## amorphous mixed oxide of indium, gallium and zinc in the atomic proportions 2:1:3, metal atom (of those within 4 Å) whose 1s level changes most at an O vacancy (charge +2)
LAK ΔSCF on r²SCAN geometries results
remark: not checked against measurements; a learned potential made the glass; without the cell's charged background, about 0.2 eV higher per unit of positive charge; some sites include a lasting rearrangement of the glass
ΔEB(Zn 2p) relative to the Zn average in the defect-free film (minimum of 17 Zn sites): -0.58 eV
Zn 2p binding energy minus its mean over Zn atoms in the defect-free film, highest of 17 sites where the atom in question is Zn: 1.16 eV
average Zn 2p chemical shift for zinc bonded to 3 O (5 sites, relative to the mean zinc binding energy in the defect-free film): 0.73 eV
average Zn 2p chemical shift for zinc bonded to 4 O (11 sites, relative to the mean zinc binding energy in the defect-free film): 0.26 eV

## amorphous In-Zn oxide (In:Zn = 1:2), nearest metal to an H on metal at an O vacancy holding two H (charge +2)
HSE06 ΔSCF on r²SCAN geometries results
remark: not checked against measurements; a learned potential made the glass; without the cell's charged background, about 0.2 eV higher per unit of positive charge
site-averaged Zn 2p CLS (6 Zn sites, site BE minus mean Zn BE in the defect-free film): 0.48 eV
ΔEB(Zn 2p) relative to the Zn average in the defect-free film (minimum of 6 Zn sites): 0.37 eV
Zn 2p binding energy minus its mean over Zn atoms in the defect-free film, highest of 6 sites where the atom in question is Zn: 0.70 eV

## gallium zinc oxide (amorphous, 2 Ga per 1 Zn), Zn atom (neighbours O at 1.98, 2.00 and 2.01 Å; H at 1.63 Å; nearest metal Ga at 2.77 Å; 1.63 Å from the defect) at interstitial H (charge -1; as H on metal; nearest metals Zn at 1.6 Å, Ga at 1.8 Å, Ga at 2.9 Å, Zn at 3.1 Å and Zn at 3.2 Å)
LAK ΔSCF on r²SCAN geometries results
remark: not checked against measurements; a learned potential made the glass; usually not the lowest form at this charge; without the cell's charged background, about 0.2 eV higher per unit of positive charge
Zn 2p core-level binding energy shift relative to the Zn average in the defect-free film: -0.15 eV

## gallium zinc oxide (amorphous, 1 Ga per 5 Zn), Zn atom (with a share of the trapped electrons; neighbours O at 2.00, 2.00 and 2.09 Å; nearest metal Zn at 2.43 Å; 2.25 Å from the defect) at interstitial H (charge -1; as a hydroxyl; nearest metals Zn at 2.2 Å, Zn at 2.4 Å, Zn at 2.4 Å, Zn at 2.4 Å and Zn at 2.8 Å)
LAK ΔSCF on r²SCAN geometries results
remark: not checked against measurements; a learned potential made the glass; it may ionize in a larger cell; metals trap two of the electrons, and in HSE06 such forms are almost never as stable as charge +1; includes a lasting rearrangement of the glass; without the cell's charged background, about 0.2 eV higher per unit of positive charge
Zn 2p core-level binding energy shift relative to the Zn average in the defect-free film: -0.66 eV

## cubic ZnS, nearest-neighbor v_S–Ag_Zn pair, charge +1, atom: Zn with 3 S at 2.24 to 2.26 Å, 2.9 Å from the defect
r²SCAN ΔSCF results
remark: such values missed their lab check, which had only other elements
change in zinc 2p binding energy from its perfect-crystal value: 1.07 eV
initial-state component of the zinc 2p XPS chemical shift, referenced to the defect-free host: 1.05 eV
final-state contribution to the Zn 2p core-level shift relative to the perfect crystal: 0.02 eV

## amorphous In-Zn oxide (In:Zn = 1:3), Zn atom (with a share of the trapped electrons; neighbours O at 1.93 and 1.97 Å; nearest metal Zn at 2.37 Å; 1.53 Å from the defect) at an O vacancy with one H 3.2 Å away (charge -1; as H on metal; the missing O was bonded to 4 Zn; the metals nearest to the vacant site are Zn at 1.5 Å, Zn at 1.6 Å, Zn at 2.0 Å, Zn at 2.7 Å and Zn at 3.2 Å)
HSE06 ΔSCF on r²SCAN geometries results
remark: not checked against measurements; a learned potential made the glass; it may ionize in a larger cell; metals trap two of the electrons, and in HSE06 such forms are almost never as stable as charge +1; without the cell's charged background, about 0.2 eV higher per unit of positive charge
Zn 2p core-level binding energy shift relative to the Zn average in the defect-free film: 0.17 eV

## gallium zinc oxide (amorphous, 1 Ga per 2 Zn), Zn atom (neighbours O at 1.95, 1.95 and 2.05 Å; H at 1.75 Å; nearest metal Zn at 2.86 Å; 1.75 Å from the defect) at interstitial H (charge -1; as H on metal; nearest metals Zn at 1.7 Å, Zn at 1.8 Å, Zn at 1.9 Å, Zn at 2.6 Å and Zn at 3.3 Å)
HSE06 ΔSCF on r²SCAN geometries results
remark: not checked against measurements; a learned potential made the glass; usually not the lowest form at this charge; without the cell's charged background, about 0.2 eV higher per unit of positive charge
Zn 2p core-level binding energy shift relative to the Zn average in the defect-free film: 0.40 eV

## wurtzite AlN, nearest-neighbor Zn_Al–O_N pair, charge 0, atom: Zn with 3 N at 1.96 to 1.98 Å and 1 O at 2.25 Å, part of the defect
HSE06 ΔSCF on r²SCAN geometries results
remark: such values missed their lab check, which had only other elements
Zn 2p BE shift referenced to the zinc-on-aluminum defect with charge -1: 1.13 eV

## amorphous mixed oxide of indium, gallium and zinc in the atomic proportions 1:4:1, Zn atom (neighbours O at 1.90, 1.95, 2.01, 2.24 and 2.33 Å; nearest metal Ga at 2.83 Å), quenched sample no. 8, free of defects
HSE06 ΔSCF on r²SCAN geometries results
remark: not checked against measurements; a learned potential made the glass
Zn 2p core-level binding energy shift relative to the Zn average in the defect-free film: -0.48 eV

## indium zinc oxide (amorphous, 1 In per 5 Zn), Zn atom (neighbours O at 1.98, 2.02, 2.02 and 2.49 Å; H at 1.71 Å; nearest metal Zn at 3.12 Å; 1.71 Å from the defect) at interstitial H (charge -1; as H on metal; nearest metals Zn at 1.7 Å, In at 1.9 Å, In at 2.8 Å, Zn at 2.8 Å and Zn at 2.9 Å)
HSE06 ΔSCF on r²SCAN geometries results
remark: not checked against measurements; a learned potential made the glass; usually not the lowest form at this charge; without the cell's charged background, about 0.2 eV higher per unit of positive charge
Zn 2p core-level binding energy shift relative to the Zn average in the defect-free film: -0.30 eV

## amorphous In-Zn oxide (In:Zn = 1:1), Zn atom (neighbours O at 1.99, 2.00 and 2.06 Å; H at 1.66 Å; nearest metal Zn at 2.91 Å; 1.66 Å from the defect) at an O vacancy with one H 2.2 Å away (charge -1; as H on metal; the missing O was bonded to 2 In and 1 Zn; the metals nearest to the vacant site are Zn at 1.7 Å, In at 1.7 Å, In at 1.9 Å, Zn at 3.1 Å and Zn at 3.5 Å)
r²SCAN ΔSCF results
remark: not checked against measurements; a learned potential made the glass; it may ionize in a larger cell; metals trap two of the electrons, and in HSE06 such forms are almost never as stable as charge +1; without the cell's charged background, about 0.2 eV higher per unit of positive charge
Zn 2p core-level binding energy shift relative to the Zn average in the defect-free film: -0.40 eV

## amorphous mixed oxide of indium, gallium and zinc in the atomic proportions 1:1:2, Zn atom (with a share of the trapped electrons; neighbours O at 1.97, 2.03 and 2.08 Å; nearest metal Zn at 2.42 Å; 1.64 Å from the defect) at an O vacancy with one H 2.4 Å away (charge -1; as H on metal; the missing O was bonded to 1 In, 1 Ga and 2 Zn; the metals nearest to the vacant site are Zn at 1.5 Å, Zn at 1.6 Å, In at 2.0 Å, Ga at 3.0 Å and Ga at 3.6 Å)
LAK ΔSCF on r²SCAN geometries results
remark: not checked against measurements; a learned potential made the glass; it may ionize in a larger cell; metals trap two of the electrons, and in HSE06 such forms are almost never as stable as charge +1; includes a lasting rearrangement of the glass; without the cell's charged background, about 0.2 eV higher per unit of positive charge
Zn 2p core-level binding energy shift relative to the Zn average in the defect-free film: -0.39 eV